DFT results

SrPtS3 (Pnma)
functional: DFT (r2SCAN)
formation energy: -1.2 eV/atom

CaMnFeNbN4 (P-42_1m)
functional: DFT (r2SCAN)
volume: 12 Å³/atom

SnIrTeSe6 (P312)
functional: r2SCAN+rVV10
formation energy: -0.3 eV/atom

Ba2Bi2OSe4 (P212121)
functional: r2SCAN+rVV10
theoretical least direct gap: 1.55 eV

VSb3S6 (P21/m)
functional: r2SCAN+rVV10
remark: the magnetic order is undecided
largest atomic moment: 1.71 μB
magnetisation: 0.00 T
lead of parallel spins over the best other order: 0.0 meV per magnetic atom

Zr2O (Pnnm), no spin
functional: DFT (r2SCAN)
formation energy: -2.0 eV/atom

H2Si2O3 (P321)
functional: diffusion Monte Carlo on cohesion (with LDA's fixed nodes)
cohesive energy by diffusion Monte Carlo: 5.20 eV per atom

AlSi6 (R-3m)
functional: DFT (r2SCAN)
volume: 20 Å³/atom